First-principles data

| compound | symmetry | theory | compression modulus [GPa] |
|---|---|---|---|
| Re6AlGe | Pm-3 | DFT-HSE06 | 326 |
| BeMg3Se4 | R3m | PET-OMat-S (machine-learned potential) | 49 |
| CaRhSn5 | P4/mmm | DFT-PBEsol | 68 |
| Sc5Rh | C2/m | DFT-PBEsol | 68 |
| BaTiP2O8 | P-3m1 | DFT-PBEsol | 78 |
| NbHfS4 | P-6m2 | rVV10 | 47 |
| HfNbTi2C4 | P2/m | PET-OMat-S (machine-learned potential) | 251 |
| InSnS3 | P-31m | rVV10 | 32 |